Calculated properties

Formula	Space group	System	Functional	Remark	Result
Cd1 Mg1 O7 V2	C2	-	PBEsol	-	electron effective mass 2.31 mₑ
InGaSbP	P4/nmm	on the lattice of InGaSbAs	LDA	doubtful	N(E) within ~0.2 eV of EF 0.372 states/eV per atom
Ag1 Ca1 Ga3	I-4m2	at the lattice parameters of CaMgGa3	LDA	-	N(E) within ~0.2 eV of EF 0.367 states/eV per atom
YLuInO2	I4mm	-	MACE-MPA-0 (machine-learned potential)	without LO-TO splitting	highest Γ-point phonon frequency 489 cm^-1
C4 N6	Cmce	at p = 4 GPa	rVV10	-	calculated energy gap 1.09 eV
Mn1 O3 Zr1	R-3	-	HSE06	-	wavenumber of the lowest-lying optical phonon at the Brillouin zone centre (negative if imaginary) 143.2 cm^-1
Cd3 Cu1	Pmm2	-	r2SCAN+D4	-	N(E) within ~0.2 eV of EF 0.231 states/eV per atom; ⟨vF⟩ 13.32 10⁵ m/s
As1 Ba1 O3	Fm-3m	-	SevenNet-l3i5 (machine-learned potential)	without LO-TO splitting	highest Γ-point phonon frequency 655 cm^-1
Mo1 N3 Ta2	R32	-	PBEsol+DMFT	-	largest persistent d-electron local moment in the paramagnet 0.109 μ_B; largest unscreened (instantaneous) d-shell local moment 1.655 μ_B; quasiparticle mass renormalization 1.058
SnGe	F-43m	+4.5% biaxial strain in the (001) plane	HSE06	doubtful	calculated min. direct gap 0.549 eV
Br4 Cl2 Cs1 Li1 Sn1	C2	-	SG4	-	mean clamped-ion dielectric constant 2.917; directionally averaged long-wavelength refractive index 1.708
Al2 C4 Ti1 W5	P3m1	-	PBEsol	-	volume per atom 12.3 Å^3/atom